DFT results

Q: What does r2SCANh give for BaPb2Zr3O9 in C2 (remark: doubtful: it includes the strain energy of another functional's geometry)?
A: The alloy formation enthalpy from the Amm2 parent compounds PbZrO3 and BaZrO3 is 2.818 meV atom⁻¹.

Task: estimate the PBEsol result for monoclinic Ba2PbZr3O9 (barium lead zirconium oxide) in C2.
Answer: alloy formation enthalpy from the Amm2 parent compounds PbZrO3 and BaZrO3 3.005 meV atom⁻¹